Computed values

At the OFR2 level, Sb5Te2 (No. 139) shows a calculated E_g of 0.00 eV.
At the HSE level, Cs2CaCd2Te4 (No. 12) shows a calculated smallest valence-to-conduction band gap at the same k-point of 2.346 eV.
At the DD-RSH-CAM+SOC level, CH6N3O4Re (P-1) (at 2 GPa) shows a lowest photon energy hν with α ≥ 10 μm⁻¹ of 6.970 eV, a reflectance at 589 nm of 7.586 %, an optical constant n at 589 nm of 1.760, an extinction coefficient at 589 nm of 0.000, an optical constant n at 193 nm of 2.148 and an extinction coefficient at 193 nm of 0.006.
According to PET-OMat-S (machine-learned potential), Na2GeBr3Cl2I (No. 8) has a volume of 33.0 Å3/atom.
According to PET-OMat-S (machine-learned potential), Pt2Cu4Al (No. 160) has a volume of 13.6 Å3/atom.
According to GGA-PBEsol, Mg3CdZn3O7 (No. 160) has a directionally averaged hole effective mass (harmonic mean) of 0.599 m_e.
At the GGA-PBEsol level, Mg2MnWO6 (No. 14) (FM state) shows a formation energy of -2.28 eV atom⁻¹.
According to HSE, NiPd4In (No. 65) (P = 6 GPa) has a volume of 14.7 Å3/atom.
At the LDA level, Ba2La2O5 (No. 123) (with the lattice vectors of Ba2Y2O5) shows a calculated smallest valence-to-conduction band gap at the same k-point of 1.686 eV.
At the r²SCAN level, RbAgC2 (No. 123) shows a formation energy of 0.26 eV atom⁻¹.
At the PET-OMat-S (machine-learned potential) level, CoGaAl2 (No. 63) (-3% biaxial strain parallel to (010)) shows an E_strain of 14.21 meV atom⁻¹ and a direction-averaged in-plane stress σ_ip (positive for tension) of -5.546 GPa.
At the HSE level, MoNiAg2Al6 (No. 38) shows a calculated E_g of 0.00 eV.